## elpasolite Na₂LiAlH₆
DFT (r2SCAN) results
calculated smallest direct band-gap energy Eg,dir: 3.50 eV

## potassium chromium bromide K₂CrBr₄ (space group P1̄)
r2SCAN+rVV10 results
site magnetic moment (max.): 3.55 μ_B
magnetization: 0.00 T
energy advantage of parallel spin alignment over the best alternative arrangement: -3.2 meV per magnetic atom

## Ni₅SnGeSi₃ (space group Cmc2₁)
DFT (r2SCAN) results
ΔHf: -0.35 eV atom⁻¹

## PbSe (space group R-3)
r2SCAN+rVV10 results
crystallographic density Dx: 7.56 g/cm3
energy relative to the most stable decomposition products: 121 meV/atom
atomization energy per atom: 3.45 eV atom⁻¹
observed: PbSe (Fm-3m): density = 8.3 g/cm³, cohesive energy = 523 kJ/mol (heats of formation)

## tungsten cobalt germanide WCoGe (space group Pnma), no spin
DFT (r2SCAN) results
V/N: 13.2 Å^3/atom

## Sr₃Fe₈Ge₂As₆ (space group Cmm2)
DFT (r2SCAN) results
crystallographic density Dx: 5.50 g/cm3
atomization energy per atom: 3.96 eV atom⁻¹
Fermi-level density of states: 0.405 per eV per atom

## promethium protactinium oxide PmPaO₄ (space group I4₁/amd)
DFT (r2SCAN) results
remark: 4f moments left out
magnetization M: 0.00 Bohr magnetons per atom

## BaAlNpN3 (space group Cmcm)
DFT (r2SCAN) results
ΔHf: -1.29 eV atom⁻¹

## sodium vanadium chloride NaVCl₃ (space group P6₃22)
DFT (PBE) results
crystallographic density Dx: 2.49 g/cm3
energy relative to the most stable decomposition products: -4 meV/atom
atomization energy per atom: 3.63 eV atom⁻¹

## cerium rhodium germanide CeRh₂Ge₂ (space group I4/mmm)
DFT (r2SCAN) results
calculated band gap: 0.00 eV

## vanadium hydride V₂H (space group P4₂/mmc)
DFT (r2SCAN) results
magnetization M: 0.27 Bohr magnetons per atom

## rubidium aluminum molybdenum iodide RbAlMoI₇ (space group Cmc2₁)
r2SCAN+rVV10 results
crystallographic density Dx: 4.61 g/cm3
energy relative to the most stable decomposition products: 18 meV/atom
atomization energy per atom: 2.89 eV atom⁻¹